Simulation summary

## H-covered Si(001)-2×1, reaction Ga(CH3)3(g) + H* → Ga(CH3)2* + CH4(g) (exchange with a surface group; the two bonds swap partners) at a surface Si atom, 2.36 nm² cell
transition-state theory on HSE06-D3(BJ)//r2SCAN+rVV10 with a CCSD(T) cluster correction results
remark: not checked against measurements
log10 of the reaction rate per free site (s⁻¹) from the gas phase at 1 Torr and 400 °C: -5.5
log10 of the reaction rate per free site (s⁻¹) from the gas phase at 1 Torr and 600 °C: -4.0
log10 of the reaction rate per free site (s⁻¹) from the gas phase at 1 Torr and 800 °C: -3.0
log10 of the reaction rate per free site (s⁻¹) from the gas phase at 1 Torr and 1000 °C: -2.2
base-10 log of the elementary-step rate constant, in s⁻¹, from the adsorbed initial state at 400 °C: 2.2
base-10 log of the elementary-step rate constant, in s⁻¹, from the adsorbed initial state at 600 °C: 4.4